formula & system & theory & remark & result \\
\hline
La,Ti-codoped polar orthorhombic (Pca2_1) Hf$_{0.5}$Zr$_{0.5}$O$_2$ with La on 6.25% and Ti on 3.12% of the cation sites and compensating vacancies on 1.56% of the O sites & σ = 0, Zr$_{15}$Hf$_{14}$La$_2$TiO$_{63}$ SQS (one configuration), monodomain, direction 1 = longest axis, direction 3 = +P defined from the fluorite structure & PBEsol & not checked against measurements & d33 -2.5 pm/V; d31 -3.0 pm/V; d32 -2.8 pm/V; d15 -4.2 pm/V; d24 9.3 pm/V; d$_{33,f}$ with in-plane substrate clamping, along c -4.34 pm/V \\
wurtzite AlN co-doped with Ca (12.5% of cation sites) and Sn (12.5% of cation sites) & zero stress, one Al$_{36}$Ca$_6$Sn$_6$N$_{48}$ special quasirandom structure (SQS), single-domain & r²SCAN & the same calculation in r2SCAN+rVV10 missed its lab check & d33 7.4 pm/V; d31 -3.1 pm/V; d15 -3.7 pm/V; d$_{33,f}$ with in-plane substrate clamping, along c 5.11 pm/V \\
polar orthorhombic (Pca21) Hf0.5Zr0.5O2 with Ta on 6.25% of the cation sites and N on 3.12% of the anion sites & stress-free, one quasi-random Hf15Zr15Ta2O62N2 cell, single domain, axis 1 the long one and 3 along the polarization as counted from fluorite & r2SCAN+rVV10 & not checked against measurements & d33 -1.9 pm/V; d31 -3.1 pm/V; d32 -2.3 pm/V; d15 -3.3 pm/V; d24 7.6 pm/V; d$_{33,f}$ with in-plane substrate clamping, along c -3.54 pm/V \\
wurtzite-type Ga$_{0.75}$Sc$_{0.25}$N with aluminum substituted on 8.33% of the cation sites & zero stress, one Ga$_{32}$Sc$_{12}$Al$_4$N$_{48}$ special quasirandom structure (SQS), single-domain & LDA & the same calculation in r2SCAN+rVV10 missed its lab check & d33 10.3 pm/V; d31 -4.1 pm/V; d15 -3.6 pm/V; d$_{33,f}$ with in-plane substrate clamping, along c 6.33 pm/V \\
polar orthorhombic (Pca21) Hf0.5Zr0.5O2 with Gd on 6.25% of the cation sites, Ce on 3.12% of the cation sites and compensating vacancies on 1.56% of the O sites & stress-free, one quasi-random Zr15Hf14Gd2CeO63 cell, single domain, axis 1 the long one and 3 along the polarization as counted from fluorite & PBEsol & not checked against measurements & d33 -2.3 pm/V; d31 -1.2 pm/V; d32 -2.9 pm/V; d15 -1.7 pm/V; d24 9.2 pm/V; d$_{33,f}$ with in-plane substrate clamping, along c -3.68 pm/V \\
wurtzite-type AlN with lutetium substituted on 25% of the cation sites & zero stress, one Al$_{36}$Lu$_{12}$N$_{48}$ special quasirandom structure (SQS), single-domain & HSE06 & the same calculation in r2SCAN+rVV10 missed its lab check & d33 12.8 pm/V; d31 -5.2 pm/V; d15 -3.3 pm/V; d$_{33,f}$ with in-plane substrate clamping, along c 7.81 pm/V \\
Ce-doped o-HfO$_2$ (Pca2₁) at 6.25% of the cation sites, with the dopants layered in successive adjacent cation planes perpendicular to b & stress-free Hf$_{30}$Ce$_2$O$_{64}$ cell, monodomain, 1 = long axis, 3 = polarization direction with fluorite as the nonpolar reference & r2SCAN+rVV10 & not checked against measurements & d33 -2.7 pm/V; d31 -2.4 pm/V; d32 -1.8 pm/V; d15 -2.2 pm/V; d24 6.6 pm/V; d$_{33,f}$ with in-plane substrate clamping, along c -4.05 pm/V \\
polar orthorhombic (Pca21) ZrO2 with S on 3.12% of the anion sites & stress-free, Zr32O62S2 cell, single domain, axis 1 the long one and 3 along the polarization as counted from fluorite & LDA & not checked against measurements & d33 -4.3 pm/V; d31 0.1 pm/V; d32 -3.2 pm/V; d15 -1.9 pm/V; d24 9.7 pm/V; d$_{33,f}$ with in-plane substrate clamping, along c -5.51 pm/V \\